Computed values

With GGA-PBEsol, we obtain for Ag8Cu (R-3) a wavenumber of the lowest-lying optical phonon at the Brillouin zone centre (negative if imaginary) of 64.83 1/cm. With r²SCAN, we obtain for tetragonal Fe1 Ge2 Nb1 (P4/nmm) a wavenumber of the lowest-lying optical phonon at the Brillouin zone centre (negative if imaginary) of 105.3 1/cm. With MACE-MPA-0 (machine-learned potential), we obtain for hexagonal Co1 Cu3 (P-6m2) a wavenumber of the lowest-lying optical phonon at the Brillouin zone centre (negative if imaginary) of 75.20 1/cm. With PET-OMAD-S (machine-learned potential), we obtain for tetragonal Pd8 Pt1 (I4/mmm) a wavenumber of the lowest-lying optical phonon at the Brillouin zone centre (negative if imaginary) of 116.2 1/cm. With MACE-MPA-0 (machine-learned potential), we obtain for monoclinic Ca4 In1 Pd1 (C2/c) a wavenumber of the lowest-lying optical phonon at the Brillouin zone centre (negative if imaginary) of 31.56 1/cm. With SevenNet-0 (machine-learned potential), we obtain for tetragonal Rh4 Ru1 (I4/m) a wavenumber of the lowest-lying optical phonon at the Brillouin zone centre (negative if imaginary) of -61.11 1/cm. Calculations on rhombohedral strontium hexafluorogermanate (R-3m) with PET-MAD-S 1.6 (machine-learned potential) yield a wavenumber of the lowest-lying optical phonon at the Brillouin zone centre (negative if imaginary) of -63.24 1/cm. With GGA-PBEsol, we obtain for Fe7Co (P-6m2) a wavenumber of the lowest-lying optical phonon at the Brillouin zone centre (negative if imaginary) of 84.85 1/cm.